Within r²SCAN ΔSCF on r²SCAN+rVV10 geometries, an O atom (in C2H6InO3; bonded to 2 O) of the adsorbed product of the step O-InMe2* + O3 → O-InMe(CH2-OOOH)* (earlier: InMe3 binds at O-H and loses Me as CH4) on α-cristobalite SiO2(101) surface with 4.9 single silanol groups per nm² (adsorbate coverage of 0.61 per nm²) (remark: its lab check passed, but had no case like this; the product may have lower forms; less sure, as electrons probably drifted into a level that the hole pulls down) is found to have an O 1s core-electron binding energy (CEBE) from the adsorbate-free substrate's vacuum level on a scale anchored to one measured line of 540.25 eV, an O 1s core-level shift with respect to the substrate line of 2.28 eV and a screening component of the substrate-referenced oxygen 1s binding-energy shift of -0.80 eV. A surface O atom (bonded to 3 Hf, and to Hf of the adsorbate; 2.1 Å below the adsorbate-free surface's top heavy atom) beside the adsorbed product of the step O-H* + (O)2Hf(NMe2)2* → (O)3Hf(NMe2)* + HNMe2 (earlier: Hf(NMe2)4 binds at O-H and loses NMe2 as HNMe2, then the grafted group loses NMe2 as HNMe2 to another O-H) on hydroxylated monoclinic HfO2 (-111) facet with 2.3 terminal OH and 2.3 μ-OH groups per nm² (adsorbate coverage of 0.76 per nm²) was studied in HSE06 ΔSCF on r²SCAN+rVV10 geometries (remark: its lab check passed, but had no case like this; the product may have lower forms), where its O 1s core-electron binding energy (CEBE) from the adsorbate-free substrate's vacuum level on a scale anchored to one measured line equals 534.76 eV and its O 1s core-level shift with respect to the substrate line equals -0.44 eV.